compound & symmetry & case & method & remark & result & experiment \\
\hline
Pd2SmLiP2 & P-3m1 & - & PBEsol & - & E_form -0.96 eV/atom & - \\
Fe3Cu3Co2 & Pm & - & PBEsol & - & E_form 0.12 eV/atom & - \\
MoPbF6 & P312 & uniaxial strain ∥ [0001]: +3%, transverse dimensions constant & HSE06 & - & maximum local spin moment 1.732 μB; strain energy 2.429 meV per atom; uniaxial tensile stress (negative in compression) 2.030 GPa & - \\
AlIn3ScN5 & Imm2 & +1% (001) biaxial strain & PBEsol & - & strain energy 1.130 meV per atom; average in-plane stress (tensile positive) 1.265 GPa & - \\
ZrPt8 & I4/mmm & - & PBEsol & - & E_form -0.51 eV/atom & - \\
Li4K2SbAs & Pmm2 & +1.5% (001) biaxial strain & HSE06 & - & V/N 25.9 A^3/atom & - \\
C7H6N2 & P21 & pressure: 1.5 GPa & r²SCAN & - & computed minimum direct energy gap 3.678 eV & - \\
Ti2Zr2Si3GeTe4 & C2 & - & OFR2 & doubtful: it includes the strain energy of another functional's geometry & E − E(Fmm2 ordering) -2.474 meV per atom & - \\
Ga3PBi2 & P4/mmm & - & r²SCAN & - & density of states within about 0.2 eV of the Fermi energy 0.423 states/eV per atom & - \\
Zn2Cd3STe4 & Cm & pressure: 1 GPa & GLLB-SC & - & directional harmonic mean hole mass ⟨1/m_h*⟩⁻¹ 0.234 m_0 & - \\
GeSc2S4 & Cmme & - & PET-OMAD-S (machine-learned potential) & - & V/N 19.9 A^3/atom & - \\
GaNiPdSc & F-43m & - & MS-B86bl & - & density of states within about 0.2 eV of the Fermi energy 0.535 states/eV per atom; avg. Fermi velocity v_F 5.593 10⁵ m/s & - \\
Mg4SSe2Te & I-42m & - & SCAN0 & - & computed minimum direct energy gap 4.395 eV & - \\
InGa6As7 & R3 & - & MACE-MPA-0+D3(BJ) (machine-learned potential) & - & E_form -0.29 eV/atom & - \\
Hg5MgS3Te3 & P3m1 & - & PBEsol & - & E_form -0.25 eV/atom & - \\
Zr2Pr2O5S2 & I4/mmm & pressure: 2.5 GPa & PBEsol & - & relative volume change -1.905 % & - \\
Ag2SrGeS2Se2 & P1 & -3% (010) biaxial strain & GW (G0W0@HSE06) & - & computed band gap E_g 1.42 eV & - \\
AgYBa2O4 & P4/mmm & - & mBJ & - & CBM effective mass 1.29 m_0 & - \\
ZnPt2Ge2 & P-3m1 & pressure: 8 GPa & r2SCAN+D3(BJ) & - & V/N 15.7 A^3/atom & - \\
InB3N4 & Cm & - & PBEsol & - & lattice parameter a 6.601 Å; cell length b 2.631 Å; unit-cell edge length c 9.631 Å; mass density 4.131 g/cm^3; average nearest-neighbor distance 1.540 Å; angle between the a and c axes of the conventional cell 102.2 ° & - \\
RuCeSbO & P4/nmm & in the unit cell of CeRuAsO & rev-vdW-DF2 & - & density of states within about 0.2 eV of the Fermi energy 1.275 states/eV per atom; spin polarization P close to the Fermi level 37.37 %; maximum local spin moment 0.458 μB & - \\
MnFeCoNi & I-4m2 & - & PBEsol & - & magnetic moment per atom 1.00 μB/atom & MnFeCoNi (fcc, Fm-3m): saturation moment per atom = 0.19 μB (as-cast, not at 0 K) \\
FeAcLiH6 & P3m1 & -1.5% uniaxial deformation along [0001] & PBEsol & - & strain energy 0.674 meV per atom; uniaxial tensile stress (negative in compression) -1.343 GPa & - \\
Pd3Hf & Pm-3m & - & HSE06 & - & density of states within about 0.2 eV of the Fermi energy 0.120 states/eV per atom & - \\